formula	symmetry	theory	remark	result
VRe4	Fmmm	PET-OMAD-S (machine-learned potential)	without LO-TO splitting	top zone-centre optical mode 270 cm^-1
Nb7Fe6C8	P6/m	GGA-PBE	-	atomic volume 11.3 Å³/atom